First-principles data

Crystal  Symmetry  Theory  Shear modulus [GPa]  Elastic modulus (E) [GPa]  Poisson coefficient  Calculated density [g cm⁻³]  Bulk modulus −V(∂P/∂V) [GPa]  Universal elastic anisotropy index
ZrTa  P4/nmm  r2SCAN meta-GGA  49.5  131  0.32  11  123  0.15